Within DFT-PBEsol, CaCo2GeP in I4mm, No. 107 (cell parameters taken from SrCo2GeP) is found to have a phonon-limited in-plane resistivity ρab at 300 K of 33.57 μΩ cm, a phonon-limited resistivity along the c axis at 300 K of 29.70 μΩ cm, an electron-phonon coupling constant λ of 0.396 and a conduction-electron mean free path at 300 K of 5.292 nm. Within DFT-r2SCAN, MgSrPdAg in R3m is found to have a phonon-limited in-plane resistivity ρab at 300 K of 7.039 μΩ cm, a phonon-limited resistivity along the c axis at 300 K of 15.96 μΩ cm, an electron-phonon coupling constant λ of 0.203 and a conduction-electron mean free path at 300 K of 19.13 nm.